Calculated properties

Ba2InO4 in I4/mmm, (001) slab, d_slab = 13.1 Å
functional: PBEsol
electronic DOS in a window of about ±0.2 eV centered on the Fermi energy: 1.220 states/eV per atom

BaAg2Al in P63/mmc
functional: HSE06
electronic DOS in a window of about ±0.2 eV centered on the Fermi energy: 0.474 states/eV per atom

CdSe3Sn5Te3 in P1
functional: PET-MAD-S 1.6 (machine-learned potential)
Voigt–Reuss–Hill shear modulus: 15.36 GPa
Young's modulus E in the Hill approximation: 38.52 GPa
maximum zone-centre phonon frequency ω_max of the modelled cell: 151.3 cm^-1
Poisson's ratio (Voigt–Reuss–Hill average): 0.254
longitudinal acoustic velocity (polycrystalline average): 2.781 km s⁻¹
speed of sound (shear waves, polycrystal): 1.597 km s⁻¹

Al15CoIr16 in Fm-3m
functional: r2SCAN
electronic DOS in a window of about ±0.4 eV centered on the Fermi energy: 0.200 states/eV per atom
degree of spin polarisation around E_F: -0.71 %
maximum local spin moment: 2.126 μ_B

AsPdS in P2_13
functional: PBEsol
formation energy: -0.4 eV per atom

ordered AlP0.5As0.5 in P-6m2
functional: PBEsol
lattice parameter a: 3.636 Å
c: 5.908 Å
density: 3.924 g/cm³
average nearest-neighbor distance: 2.553 Å
shortest interatomic contact: 2.538 Å

B2 PdCu in Pm-3m, W substituting for Cu, 1 in 16
functional: PBEsol
electronic DOS in a window of about ±0.4 eV centered on the Fermi energy: 0.461 states/eV per atom

As6BiK3Se12 in P-3, neutral H interstitial (H_i), 44-atom supercell, referenced to the pure elements
functional: r2SCAN
energy of formation: 1.5 eV

B2Ir in Pmmn
functional: PBEsol
average volume per atom: 9 A^3/atom

B4Fe3Mn in Pmm2
functional: PBEsol
electronic DOS in a window of about ±0.4 eV centered on the Fermi energy: 0.696 states/eV per atom
degree of spin polarisation around E_F: -35.71 %
maximum local spin moment: 1.562 μ_B

Co3IrNi2Rh2 in C2/m
functional: MACE-MPA-0 (machine-learned potential)
formation energy: 0.0 eV per atom

CaF2-type Al2Pt, Mo on the Pt site (MoPt), 1 in every 16 substituted
functional: optB86b-vdW
remark: doubtful: it includes the strain energy of another functional's geometry
substitution energy E_sub: 4.2 eV